Simulation summary

TPSS run on Mg3S2Te (space group Immm) (remark: doubtful: it includes the strain energy of another functional's geometry) finished: formation energy = -1.27 eV per atom